First-principles data

* ZrPdSn (P63/mmc): vdW-DF-cx density of states within about 0.4 eV of the Fermi level 0.653 states/eV per atom
* LiIrGa2 (Fm-3m, No. 225), Sn on the Ga site (Sn_Ga), 1/16 substitution: vdW-DF-C09 density of states within about 0.4 eV of the Fermi level 0.408 states/eV per atom
* ScSe (P63/mmc, No. 194), neutral Se vacancy (V_Se), 36 atoms per supercell: r2SCAN density of states within about 0.4 eV of the Fermi level 0.663 states/eV per atom
* HfNi2ZnAl4 (I4/mmm), neutral Ni-on-Zn antisite, 32-atom cell: HSEsol density of states within about 0.4 eV of the Fermi level 0.307 states/eV per atom
* CaZnSn (Pnma, No. 62): HSEsol density of states within about 0.4 eV of the Fermi level 0.176 states/eV per atom
* Sc5Te4 (I4/m, No. 87), neutral He interstitial (He_i), 27 atoms per supercell: PBEsol density of states within about 0.4 eV of the Fermi level 1.000 states/eV per atom
* TaRuCo (P63/mmc, No. 194): PBEsol density of states within about 0.4 eV of the Fermi level 0.676 states/eV per atom
* Y2TiIrSi2 (P-4m2, No. 115): SOGGA density of states within about 0.4 eV of the Fermi level 0.801 states/eV per atom, spin polarisation near the Fermi level 0.03 %, largest spin moment on one atom 0.179 μB
* ScFe5Ga7 (Cm): HISS density of states within about 0.4 eV of the Fermi level 0.260 states/eV per atom, spin polarisation near the Fermi level -21.74 %, largest spin moment on one atom 3.063 μB
* La2Ir3AgSb4 (C222, No. 21): r2SCAN-L density of states within about 0.4 eV of the Fermi level 0.475 states/eV per atom
* ZrRhPdAu (Pmmm, No. 47), Zn on the Pd site (Zn_Pd), 1/8 substitution: r2SCAN density of states within about 0.4 eV of the Fermi level 0.536 states/eV per atom
* VCuGa2 (P4/mmm, No. 123): AM05 density of states within about 0.4 eV of the Fermi level 0.441 states/eV per atom
* Pt2Ge (P31m): optB88-vdW density of states within about 0.4 eV of the Fermi level 0.247 states/eV per atom
* Ca3Mg8La (R3m, No. 160), neutral Ca self-interstitial (Ca_i), 48 atoms per supercell: optB88-vdW density of states within about 0.4 eV of the Fermi level 0.696 states/eV per atom
* ZrTiZn4 (F-43m), neutral Ti-on-Zr antisite, 24-atom cell: v2-sregTM density of states within about 0.4 eV of the Fermi level 0.623 states/eV per atom, spin polarisation near the Fermi level -13.53 %, net spin moment of the cell 9.026 μB, largest spin moment on one atom 0.991 μB
* LaRh6Se8 (R-3, No. 148), N on the Se site (N_Se) (3-fold site), 1/16 substitution: r2SCAN-L density of states within about 0.4 eV of the Fermi level 0.472 states/eV per atom
* NbW3Se5Te3 (Cm, No. 8), neutral Te vacancy (V_Te) (site 3 of 3), 24 atoms per supercell: r2SCAN+rVV10 density of states within about 0.4 eV of the Fermi level 0.356 states/eV per atom
* Mg3ZnIn (C2/m, No. 12): SCAN+rVV10 density of states within about 0.4 eV of the Fermi level 0.365 states/eV per atom
* Sn3Ge4C (P3m1, No. 156): HSE06 density of states within about 0.4 eV of the Fermi level 0.097 states/eV per atom
* ScRuPb2O6 (P21/c, No. 14), neutral Sc-on-Pb antisite (Sc_Pb), 40 atoms per supercell: PBEsol (remark: not the ground state) density of states within about 0.4 eV of the Fermi level 0.297 states/eV per atom, spin polarisation near the Fermi level -19.49 %, net spin moment of the cell 10.66 μB, largest spin moment on one atom 1.409 μB
* Mn2Pd4InSn (R-3m, No. 166): HSE06 density of states within about 0.4 eV of the Fermi level 0.281 states/eV per atom, spin polarisation near the Fermi level -15.00 %, largest spin moment on one atom 4.455 μB
* BaAu2GaSi (P4/nmm, No. 129): r2SCAN density of states within about 0.4 eV of the Fermi level 0.471 states/eV per atom
* Zr2Ta3Ge4 (P21/c, No. 14), Sc on the Ta site (Sc_Ta) (14-fold site), 1/12 substitution: r2SCAN+SOC density of states within about 0.4 eV of the Fermi level 0.295 states/eV per atom
* VWRu6 (P-6m2): r2SCAN+SOC density of states within about 0.4 eV of the Fermi level 1.126 states/eV per atom
* theta-Al2Cu (I4/mcm): AM05 density of states within about 0.4 eV of the Fermi level 0.344 states/eV per atom
* Ca8PtIn2 (P-1, No. 2), Sn on the In site (Sn_In), 1/6 substitution: SOGGA density of states within about 0.4 eV of the Fermi level 0.713 states/eV per atom
* Ba6IrPtAu2 (R3, No. 146), Hg on the Au site (Hg_Au) (site 2 of 2), Hg doping level: 7.14%: r2SCAN density of states within about 0.4 eV of the Fermi level 0.643 states/eV per atom
* Sr2PdAg (P4/mmm), La substituting for Sr, 1 in 16: HISS density of states within about 0.4 eV of the Fermi level 0.450 states/eV per atom
* Hf2Mo4CN5 (C2), neutral N vacancy (site 2 of 3), 36-atom cell: PBEsol density of states within about 0.4 eV of the Fermi level 0.387 states/eV per atom
* TiMo3S4Se4 (P3m1, No. 156), neutral Se vacancy (V_Se) (site 1 of 4), 36 atoms per supercell: r2SCAN density of states within about 0.4 eV of the Fermi level 0.184 states/eV per atom
* FeCo3Si4 (R3, No. 146), neutral Fe vacancy (V_Fe), 32 atoms per supercell: r2SCAN density of states within about 0.4 eV of the Fermi level 0.341 states/eV per atom, spin polarisation near the Fermi level -9.53 %, largest spin moment on one atom 0.792 μB
* LaCu4AsP2 (P4/nmm), neutral La vacancy, 32-atom cell: SOGGA density of states within about 0.4 eV of the Fermi level 0.288 states/eV per atom